| formula | symmetry | case | functional | remark | relative change in theoretical tensile strength σth vs. the pure host [%] |
|---|---|---|---|---|---|
| wolfram | #229 | ordered substitutional alloy with Nb occupying 1/16 of the W sites, W15Nb (Pm-3m), neutral cell, [100] uniaxial tension with lateral and shear stresses relaxed | GGA-PBEsol | not checked against measurements; earlier instabilities weren't tested; too small to tell from the k-mesh's error | 1.3 |